Computed values

compound; theory; remark; thermodynamic threshold energy at 0 K [eV]
gas-phase dissociative electron attachment e⁻ + GeH3(SMe) → GeH3 + SMe⁻; r2SCAN-D4//ωB97X-D3(BJ); not checked against measurements; 1.31